First-principles data

Formula	Space group	System	Theory	Density of states within about 0.2 eV of the Fermi level [states/eV per atom]
Cu2HgPbS4	I-42m	at 2 GPa	r2SCAN+SOC	0.196